orthorhombic AgC2N3 (silver(I) dicyanamide) in Pnma / r2SCAN / longest C bond length in the first coordination shell 1.288 angstrom
Ge3SeTe2 in P3m1, -1.2% biaxial strain in the (0001) plane / LDA (remark: without LO-TO splitting) / highest optical phonon frequency at Γ 196 1/cm
orthorhombic AcAg2BSe4 in I222 / SevenNet-0 (machine-learned potential) / heat of formation -0.7 eV/atom
tetragonal LaAuCdGe2 in I-4m2 / PBEsol+SOC / mean density of states in a window of roughly ±0.2 eV centred on EF 0.497 states/eV per atom
Mg2SrS3 in P-3m1 / MS2 / computed smallest direct gap 3.582 eV
monoclinic KHClI in Pm, 8 GPa / LDA / computed smallest direct gap 3.100 eV
tetragonal Cs2NbOCl5 in I4mm / LDA / computed smallest direct gap 2.057 eV
orthorhombic ordered Cd0.75Zn0.25Se in Amm2, applied [010]–[100] shear of +2.4% / HSE06 / mean nearest-neighbor separation 2.567 angstrom / minimum distance from Se to its nearest neighbors 2.497 angstrom / longest Se bond length in the first coordination shell 2.675 angstrom
hexagonal AuAlS2 in P63/mmc / PBEsol+D3(BJ) / direction-averaged hole mass mh (harmonic mean) 0.600 m_e / VRH shear modulus G 30.76 GPa / polycrystalline Young's modulus (Hill) 83.15 GPa / elastic stiffness coefficient c11 122.1 GPa / elastic stiffness coefficient c12 43.20 GPa
trigonal In5GaP5As in P3m1, ε_biax = +2% in the (11-20) plane, all other strains zero / r2SCAN+SOC / computed energy gap 0.2 eV
HfZr2Co6Sn3 in Immm / r2SCAN / mean density of states in a window of roughly ±0.4 eV centred on EF 0.265 states/eV per atom / degree of spin polarisation around EF 48.14 % / max. atomic spin moment ms 1.233 μ_B
cubic CsRbNaAlH6 in F-43m / PBEsol+D3(BJ) (remark: doubtful: it includes the strain energy of another functional's geometry) / heat of formation -0.3 eV/atom
tetragonal CuGa3P2S2 in P-4m2 / r2SCAN / electron effective mass 0.17 m_e
cristobalite-type aluminum orthophosphate in I-4, uniaxial [100] strain of +2.25%, laterally clamped / HSE06 / longest P bond length in the first coordination shell 1.521 angstrom
tetragonal Eu4Sb2O in I4/mmm / PBEsol (remark: without LO-TO splitting) / highest optical phonon frequency at Γ 317 1/cm
ZrV3 in Fm-3m / OFR2 / average volume per atom 15 Å³ per atom
VP2 in C2/m / HSE06 / mean density of states in a window of roughly ±0.2 eV centred on EF 0.057 states/eV per atom
tetragonal BaLa2Cu in P4mm / WC / mean density of states in a window of roughly ±0.2 eV centred on EF 1.150 states/eV per atom / mean Fermi speed 3.218 10⁵ m/s
monoclinic SrZrP2O8 in C2/m / PBEsol (remark: without LO-TO splitting) / highest optical phonon frequency at Γ 1181 1/cm
tetragonal SrPt3P in I4mm / r2SCAN / mean density of states in a window of roughly ±0.2 eV centred on EF 0.693 states/eV per atom / directionally averaged bare plasma frequency 3.733 eV / in-plane Drude plasma frequency 3.497 eV / intraband plasma energy for polarisation parallel to the c axis 4.166 eV / bulk resistivity × MFP, directional mean 12.79 10⁻¹⁶ Ω m² / resistivity–mean free path product in the basal plane 14.54 10⁻¹⁶ Ω m²
cubic ScTi3N4 in Pm-3m / r2SCAN / mean density of states in a window of roughly ±0.2 eV centred on EF 0.401 states/eV per atom
trigonal GaAl2N2P in P3m1, -0.75% uniaxial deformation along [11-20] / LDA / computed energy gap 0.0 eV
tetragonal LaSbAs2O8 in I-4 / LDA / electron effective mass 0.73 m_e
tetragonal ordered CaCd0.5Zn0.5Te2 in I-4 / PBEsol / Debye characteristic temperature from elastic data 108.2 K